low-density a-InGaZnO4 model with ρ = 5.24 g·cm⁻³, O atom (bonded to 2 In and 2 Zn at 1.95 to 2.21 Å), defect-free, melt-quenched sample 4; HSE06 on r2SCAN geometries (remark: such values missed their lab check; a learned potential made the glass); quadrupole coupling C_Q of ¹⁷O -2.22 MHz